{"compound": "free-standing (011) slab of polar orthorhombic (Pca21) Hf0.5Zr0.5O2 with 10 cation layers", "system": "polar axis: c, ordering: alternate Hf and Zr planes, adsorbates: none", "method": "r2SCAN+rVV10", "remark": "not checked against measurements; it may have no barrier to the lower form; only metastable; the k-mesh can miss a band edge", "IP of the P+ surface [eV]": 3.93, "ionization energy (IE) at the face with negative polarization charge [eV]": 6.39, "electron affinity E_vac − E_C on the side with positive bound polarization charge [eV]": 1.80, "electron affinity χ of the negatively poled surface [eV]": 4.26, "calculated band-gap energy (counting any surface states) [eV]": 2.13}
{"compound": "unsupported (100) thin film of I41/amd anatase TiO2 with a thickness of 8 metal-atom layers", "system": "2×1 cell, with 2 × (O replaced by 2 F) on each face per 72 Å² cell", "method": "r2SCAN+rVV10", "remark": "the same calculation in HSE06 missed its lab check; the k-mesh can miss a band edge", "average bulk-referenced IP of the two surfaces [eV]": 8.68}
{"compound": "slab model of the tetragonal ZrO2 (110) surface (P42/nmc, free-standing, 6 cation layers)", "system": "indexed with a = 3.6 Å, b = 3.6 Å, c = 5.2 Å, coverage of 1 H2O per 26 Å² on each surface", "method": "one-shot HSE06 on r2SCAN+rVV10 orbitals and geometries", "remark": "not checked against measurements; it may have no barrier to the lower form; sensitive to the arrangement of H; only metastable; the k-mesh can miss a band edge", "ionisation energy on the higher-vacuum-level side [eV]": 7.60, "IE (lower-E_vac face) [eV]": 7.52, "electron affinity E_ea of the termination with the higher vacuum energy [eV]": 2.10, "EA (lower-vacuum-level face) [eV]": 2.02, "calculated band-gap energy (counting any surface states) [eV]": 5.50}
{"compound": "freestanding (100)-oriented cubic Fm-3m HfO2 thin film with a thickness of 8 cation layers", "system": "bare slab, symmetry preserved", "method": "one-shot HSE06 on r2SCAN+rVV10 orbitals and geometries", "remark": "this method missed its lab check; keeps its phase only while its symmetry is held; the k-mesh can miss a band edge", "average bulk-referenced IP of the two surfaces [eV]": 8.84}
{"compound": "free-standing rutile (P42/mnm) GeO2(101) slab with 6 cation layers", "system": "2 by 1 cell, each surface having taken up 5 H2O for every 46 Å²", "method": "r2SCAN+rVV10", "remark": "not checked against measurements; some molecules are loosely bound and turn easily; sensitive to the arrangement of H; the k-mesh can miss a band edge", "E_vac − E_VBM averaged over both surfaces [eV]": 7.04, "electron affinity averaged over both surfaces [eV]": 4.13, "calculated band-gap energy (counting any surface states) [eV]": 2.91}
{"compound": "a free-standing (10-10) film of 3 cation layers cut from wurtzite (P63mc) ZnO", "system": "bare", "method": "one-shot HSE06 on r2SCAN+rVV10 orbitals and geometries", "remark": "not checked against measurements; the k-mesh can miss a band edge", "E_vac − E_VBM averaged over both surfaces [eV]": 7.00, "electron affinity averaged over both surfaces [eV]": 4.32, "calculated band-gap energy (counting any surface states) [eV]": 2.69}
{"compound": "free-standing (10-11) film of 3 cation layers cut from hexagonal (P-3m1) La2O3", "system": "clean slab, indexed to a 3.9 × 3.9 × 6.1 Å bulk cell", "method": "HSE06 on r2SCAN+rVV10 geometries", "remark": "not checked against measurements; the film left that phase as it relaxed, and what it became depends on the search; the k-mesh can miss a band edge", "ionisation energy on the higher-vacuum-level side [eV]": 3.54, "IE (lower-E_vac face) [eV]": 2.66, "electron affinity E_ea of the termination with the higher vacuum energy [eV]": 1.80, "EA (lower-vacuum-level face) [eV]": 0.92, "calculated band-gap energy (counting any surface states) [eV]": 1.74}
{"compound": "substrate-free film of 6 cation layers cut parallel to (10-10) from a wurtzite-type GaN crystal (P63mc)", "system": "2 by 1 cell, each surface having taken up 2 HF for every 33 Å²", "method": "one-shot HSE06 on r2SCAN+rVV10 orbitals and geometries", "remark": "this method missed its lab check; sensitive to the arrangement of H; the k-mesh can miss a band edge", "average bulk-referenced IP of the two surfaces [eV]": 8.52}